First-principles data

When fluorine substituting for sulfur in indium sulphide (R-3c) is calculated with r²SCAN with HSE06 band edges, the donor level (0/1+) above E$_v$ is 1.39 eV and the donor level (0/1+) below E$_c$ is 0.00 eV.